First-principles data

N7Ti4Zr3 [Immm] / GGA-PBEsol / density of states within about 0.4 eV of the Fermi level 0.393 states/eV per atom
Al4Ir2MoRu2 [P3m1], V_Al^× (next to 6 Al and 4 Ir), 36-atom supercell / GGA-PBEsol (remark: doubtful: a label or description may not fit the structure that was computed) / density of states within about 0.4 eV of the Fermi level 0.668 states/eV per atom
NbS4Ti [Cmmm] / DFT-LDA / density of states within about 0.4 eV of the Fermi level 0.451 states/eV per atom
AgPd2Sn2 [P3m1], V_Pd^× (next to 3 Ag, 3 Pd and 5 Sn), 30-atom supercell / GGA-PBEsol / density of states within about 0.4 eV of the Fermi level 0.341 states/eV per atom
NiCoSi4 [R-3m], Cu substituting for Ni, 1 in 4 / DFT-LDA / density of states within about 0.4 eV of the Fermi level 0.222 states/eV per atom
nickel disilicide [Fm-3m], Cu_Ni, 25% Cu doping / DFT-LDA / density of states within about 0.4 eV of the Fermi level 0.319 states/eV per atom
N3NbTi2 [Pmmm], C_N (site 3 of 4), 16.7% C doping / WC / density of states within about 0.4 eV of the Fermi level 0.422 states/eV per atom
PdPtTe2 [P-3m1] / GGA-PBE / density of states within about 0.4 eV of the Fermi level 0.494 states/eV per atom
Se8TaW3 [P-6m2], P_Se (site 2 of 4), 4.17% P doping / GGA-PBE / density of states within about 0.4 eV of the Fermi level 0.283 states/eV per atom
Li2N2PbSr [Fmmm] / revTPSS / density of states within about 0.4 eV of the Fermi level 0.174 states/eV per atom
N3PTa2Ti2 [I4/mmm] / GGA-PBE / density of states within about 0.4 eV of the Fermi level 0.510 states/eV per atom
BInP2 [R3m], B_P^× (4-fold site), 28-atom supercell / GGA-PBEsol / density of states within about 0.4 eV of the Fermi level 0.162 states/eV per atom
C6Hf2NbTa3 [Pm], O_C (site 2 of 6), site fraction 1/12 / GGA-PBEsol / density of states within about 0.4 eV of the Fermi level 0.262 states/eV per atom
S2Se2SnZr, Cl_Se in a sheet, 8.33% Cl doping / GGA-PBE / density of states within about 0.4 eV of the Fermi level 0.132 states/eV per atom
SrHfSe6, sheet / rVV10 (remark: doubtful) / density of states within about 0.4 eV of the Fermi level 0.329 states/eV per atom
Ge9Sn [Cm], V_Ge^× (site 5 of 9), 30-atom supercell / DFT-LDA / density of states within about 0.4 eV of the Fermi level 0.218 states/eV per atom
Al4As2NSb [Pmm2] / TPSS / density of states within about 0.4 eV of the Fermi level 0.074 states/eV per atom
CGeSi3 [P1], O_C (next to 3 Ge and 1 Si), site fraction 1/6 / GFN1-xTB (tight binding) / density of states within about 0.4 eV of the Fermi level 0.078 states/eV per atom
Ti2Zr [P-6m2], Mo_Zr, site fraction 1/12 / r²SCAN / density of states within about 0.4 eV of the Fermi level 1.104 states/eV per atom
Ni5Cu [Cm] / GGA-PBE / density of states within about 0.4 eV of the Fermi level 1.505 states/eV per atom / spin polarisation near the Fermi level -64.09 % / largest spin moment on one atom 0.595 μB
CGe5Si3Sn3 [P3m1], Al_Ge (site 5 of 5), 20% Al doping / r²SCAN+rVV10 / density of states within about 0.4 eV of the Fermi level 0.180 states/eV per atom
rocksalt tin arsenide, Sb_As, 3.7% Sb doping / GGA-PBE (remark: doubtful) / density of states within about 0.4 eV of the Fermi level 0.470 states/eV per atom
iron [Cmcm] / GGA-PBE (remark: doubtful) / density of states within about 0.4 eV of the Fermi level 1.248 states/eV per atom
CGeSi2 [R3m], Al_Si (3-fold site), site fraction 1/14 / GGA-PBEsol (remark: doubtful) / density of states within about 0.4 eV of the Fermi level 0.214 states/eV per atom